First-principles data

[SOGGA] NiSe2(001) slab [I4_1/amd], 9.7-Å-thick slab (remark: doubtful: it includes the strain energy of another functional's geometry): surface energy = 0.49 J/m^2
[HISS] CaPd2Sb(110) slab [Pnma], 7.8-Å-thick slab (remark: doubtful: it includes the strain energy of another functional's geometry): surface energy = 0.99 J/m^2
[PET-MAD-S 1.6 (machine-learned potential)] Ta5Mo3(010) slab [C2/m], 4.8-Å-thick slab: surface energy = 3.30 J/m^2
[r²SCAN+SOC] La3Rh2In3(10-10) slab [P-62m], 19.8-Å-thick slab (remark: doubtful: it includes the strain energy of another functional's geometry): surface energy = 0.99 J/m^2
[PBEsol] MoNi2(001) slab [I4/mmm], 5.4-Å-thick slab: surface energy = 2.48 J/m^2
[HSE06] Pb3Zn2S2Te3(010) slab [Cm], 4.1-Å-thick slab: surface energy = 0.17 J/m^2
[PET-MAD-S 1.6 (machine-learned potential)] Ti2NbAl9(001) slab [Immm], 11.5-Å-thick slab: surface energy = 1.90 J/m^2
[HSE06] Ag8In(001) slab [I4/mmm], 4.1-Å-thick slab (remark: doubtful: it includes the strain energy of another functional's geometry): surface energy = 0.85 J/m^2
[HSE06] Hf5Fe4Ga(110) slab [P4/mmm], 8.8-Å-thick slab (remark: doubtful: it includes the strain energy of another functional's geometry): surface energy = 1.86 J/m^2
[r²SCAN] Zr2AlSi2(100) slab [Immm], 3.9-Å-thick slab: surface energy = 1.80 J/m^2
[r²SCAN] TaV2N(001) slab [C2/m], 11.2-Å-thick slab (remark: doubtful): surface energy = 3.47 J/m^2
[r²SCAN] Pb3Sn2Se5(001) slab [Immm], 10.7-Å-thick slab: surface energy = 0.45 J/m^2
[r²SCAN+SOC] Mg2Ga(10-10) slab [P-62m], 13.4-Å-thick slab (remark: doubtful: it includes the strain energy of another functional's geometry): surface energy = 0.82 J/m^2
[HSE06] Sc4SiSe3(100) slab [I4/mmm], 5.4-Å-thick slab (remark: doubtful: it includes the strain energy of another functional's geometry): surface energy = 0.58 J/m^2
[TPSS] SrGeV2O8(100) slab [C2/m], 12.6-Å-thick slab (remark: doubtful: it includes the strain energy of another functional's geometry): surface energy = 1.71 J/m^2
[HSE06] Ti2Rh(001) slab [I4/mmm], 19.4-Å-thick slab (remark: doubtful: it includes the strain energy of another functional's geometry): surface energy = 3.09 J/m^2
[MACE-MPA-0 (machine-learned potential)] Y4CuZn2Ga [R-3m], (11-20) surface, 7.4 Å film: surface energy = 0.99 J/m^2
[HISS] MgAgCl3(010) slab [P2_1/m], 13.0-Å-thick slab (remark: doubtful: it includes the strain energy of another functional's geometry): surface energy = 0.23 J/m^2
[PBEsol] VAu3(10-10) slab [P6_3/mmc], 9.9-Å-thick slab (remark: not the ground state): surface energy = 1.12 J/m^2
[PBEsol] HfZr4C4N [I4/mmm], (110) surface, 4.6 Å film: surface energy = 1.90 J/m^2
[PBEsol] Hf2Co4Ga3(010) slab [C2/m], 4.3-Å-thick slab: surface energy = 1.72 J/m^2
[BLYP] Pb3S2Te [C2/c], (010) surface, 19.5 Å film (remark: doubtful: it includes the strain energy of another functional's geometry): surface energy = 0.13 J/m^2
[PBEsol] CoPt2(10-10) slab [P-62m], 6.3-Å-thick slab: surface energy = 2.09 J/m^2
[PET-OMAD-S (machine-learned potential)] Sn3BiTe4(10-10) slab [R-3m], 5.3-Å-thick slab: surface energy = 0.28 J/m^2